* the reaction Ir(acac)(CO)2* → Ir(CO)2* + acac* on Ir(111) precovered with 7.4 O per nm², 1.61 nm² cell, acac: acetylacetonate: harmonic transition-state theory on RPBE//rev-vdW-DF2 (remark: the barrier may be far too high, as the path may not begin at the reactant's lowest pose; DFT didn't follow the whole path; may be too fast, as any rise to the separated fragments isn't counted; the reactant is unbound in this method, so this means little) log10 of the rate constant of the forward reaction in s⁻¹ at 200 °C -6.8, log10 of the rate constant of the forward reaction in s⁻¹ at 300 °C -3.3, log10 of the rate constant of the forward reaction in s⁻¹ at 400 °C -0.8
* dissociation of adsorbed CH3CCH2 into adsorbed CH2CCH2 and H on Mo/Si-terminated tetragonal MoSi2(110): harmonic transition-state theory on optB88-vdW//rev-vdW-DF2 (remark: the same calculation in rev-vdW-DF2 missed its lab check on barriers) log10 of the rate constant of the forward reaction in s⁻¹ at 200 °C 11.1, log10 of the rate constant of the forward reaction in s⁻¹ at 300 °C 11.4, log10 of the rate constant of the forward reaction in s⁻¹ at 400 °C 11.7, log10 of the reverse reaction rate per site in s⁻¹ at unit coverages and 300 °C 9.8
* reaction Ru(C2H5)Cp(CO)2* → Ru(CH3CH)Cp(CO)2* + H* on Ru(10-15) precovered with 1.8 (Cp) per nm², 1.69 nm² of surface per periodic cell: harmonic transition-state theory on rev-vdW-DF2 (remark: this method missed its lab check on clean surfaces' barriers; the barrier may be far too high, as the path may not begin at the reactant's lowest pose; may be too fast, as any rise to the separated fragments isn't counted) log10 of the rate constant of the forward reaction in s⁻¹ at 200 °C 9.7, log10 of the rate constant of the forward reaction in s⁻¹ at 300 °C 10.1, log10 of the rate constant of the forward reaction in s⁻¹ at 400 °C 10.5, log10 of the probability of reaction per impinging gas molecule at 300 °C, provided the layer does not block it 0.0
* reaction Al(hfac)(CH3)2* → Al(CH3)2* + hfac* on Al/Cu-terminated η2-CuAl(001) (axes b < c < a), hfac: hexafluoroacetylacetonate: harmonic transition-state theory on rev-vdW-DF2 (remark: this method missed its lab check on barriers; the path may rise further; a lower path, on which other bonds change too, may exist; only an estimate, as no saddle converged) log10 of the rate constant of the forward reaction in s⁻¹ at 200 °C 2.4, log10 of the rate constant of the forward reaction in s⁻¹ at 300 °C 4.4, log10 of the rate constant of the forward reaction in s⁻¹ at 400 °C 5.8, log10 of the reverse reaction rate per site in s⁻¹ at unit coverages and 300 °C 10.2, base-10 logarithm of the reactive sticking coefficient at 300 °C 0.0
* surface Ni(CO)4 splitting into Ni(CO)3 and CO, all adsorbed, on Ni/Si-terminated NiSi(111) precovered with 4.3 I per nm², 1.16 nm² of surface per periodic cell: harmonic transition-state theory on optB88-vdW//rev-vdW-DF2 (remark: the same calculation in rev-vdW-DF2 missed its lab check on clean surfaces' barriers; may be too fast, as any rise to the separated fragments isn't counted) log10 of the rate constant of the forward reaction in s⁻¹ at 200 °C 2.9, log10 of the rate constant of the forward reaction in s⁻¹ at 300 °C 4.0, log10 of the rate constant of the forward reaction in s⁻¹ at 400 °C 4.7, log10 of the probability of reaction per impinging gas molecule at 300 °C, provided the layer does not block it -8.0
* reaction SiH3N(CH3)2* → N(CH3)2* + SiH3* on Si-terminated tetragonal WSi2(112) precovered with 14.5 Si per nm², 1.24 nm² of surface per periodic cell: harmonic transition-state theory on rev-vdW-DF2 (remark: this method missed its lab check on clean surfaces' barriers; the search may have missed a lower arrangement of the layer; may be too fast, as any rise to the separated fragments isn't counted) log10 of the rate constant of the forward reaction in s⁻¹ at 200 °C 7.8, log10 of the rate constant of the forward reaction in s⁻¹ at 300 °C 8.6, log10 of the rate constant of the forward reaction in s⁻¹ at 400 °C 9.2, base-10 logarithm of the reactive sticking coefficient at 300 °C -0.4
* the reaction SiI2N(CH3)2* → N(CH3)2* + SiI2* on Si/Ti-terminated C54-TiSi2(131) (axes a < b < c): harmonic transition-state theory on RPBE//rev-vdW-DF2 (remark: an adsorbate has partly split; further bonds break past the saddle) log10 of the rate constant of the forward reaction in s⁻¹ at 200 °C 8.6, log10 of the rate constant of the forward reaction in s⁻¹ at 300 °C 9.6, log10 of the rate constant of the forward reaction in s⁻¹ at 400 °C 10.2
* the reaction AlH3(N(CH3)3)* → AlH3* + N(CH3)3* on Al/Rh-terminated RhAl(110) precovered with 5.9 Cl per nm², 1.01 nm² cell: harmonic transition-state theory on optB88-vdW//rev-vdW-DF2 (remark: the same calculation in rev-vdW-DF2 missed its lab check on clean surfaces' barriers; the layer rearranges into a higher form than its reference, and a lower one may exist; the barrier may be too high, as the path starts above the reactants' lowest state; only an estimate, as no saddle converged; may be too fast, as any rise to the separated fragments isn't counted) log10 of the rate constant of the forward reaction in s⁻¹ at 200 °C 2.1, log10 of the rate constant of the forward reaction in s⁻¹ at 300 °C 4.2, log10 of the rate constant of the forward reaction in s⁻¹ at 400 °C 5.6
* the reaction AlHF* → AlH* + F* on Al-terminated D023-ZrAl3(110): harmonic transition-state theory on rev-vdW-DF2 (remark: this method missed its lab check on barriers) log10 of the rate constant of the forward reaction in s⁻¹ at 200 °C 8.6, log10 of the rate constant of the forward reaction in s⁻¹ at 300 °C 9.4, log10 of the rate constant of the forward reaction in s⁻¹ at 400 °C 10.0, log10 of the reverse reaction rate per site in s⁻¹ at unit coverages and 300 °C 10.4
* the reaction SiH3N(CH3)2* → SiH2N(CH3)2* + H* on Si-terminated Mo3Si(110) precovered with 5.9 I per nm², 1.35 nm² cell: harmonic transition-state theory on optB88-vdW//rev-vdW-DF2 (remark: the same calculation in rev-vdW-DF2 missed its lab check on clean surfaces' barriers; the layer rearranges into a higher form than its reference, and a lower one may exist; getting through the layer probably has a higher barrier; may be too fast, as any rise to the separated fragments isn't counted) log10 of the rate constant of the forward reaction in s⁻¹ at 200 °C -3.7, log10 of the rate constant of the forward reaction in s⁻¹ at 300 °C -1.5, log10 of the rate constant of the forward reaction in s⁻¹ at 400 °C 0.0, log10 of the probability of reaction per impinging gas molecule at 300 °C, provided the layer does not block it -13.6
* the reaction SiH2I2* → SiH2I* + I* on Ni-terminated δ-Ni2Si(100) (axes b < a < c) precovered with 2.9 PF3 per nm², 1.05 nm² cell: harmonic transition-state theory on RPBE//rev-vdW-DF2 (remark: the layer rearranges into a higher form than its reference, and a lower one may exist; a pose with a barely broken bond is lower; an adsorbate has partly split; an adsorbed state may be short-lived; it may split as it lands) log10 of the rate constant of the forward reaction in s⁻¹ at 200 °C 9.0, log10 of the rate constant of the forward reaction in s⁻¹ at 300 °C 9.6, log10 of the rate constant of the forward reaction in s⁻¹ at 400 °C 10.0
* Si(CH3)2* fragmentation step giving SiCH3* + CH3* on an Pt(111) slab: harmonic transition-state theory on optB88-vdW//rev-vdW-DF2 (remark: the same calculation in rev-vdW-DF2 missed its lab check on barriers) log10 of the rate constant of the forward reaction in s⁻¹ at 200 °C 7.0, log10 of the rate constant of the forward reaction in s⁻¹ at 300 °C 7.9, log10 of the rate constant of the forward reaction in s⁻¹ at 400 °C 8.5, log10 of the reverse reaction rate per site in s⁻¹ at unit coverages and 300 °C 4.1